Simulation summary

When Ga6Sb3SeS2 (C2/m) is calculated with PET-OMAD-S (machine-learned potential), the volume per atom is 21 Å3/atom. We ran HSE06 on RuLa2Ge (Amm2) and found that its compression modulus is 64 GPa.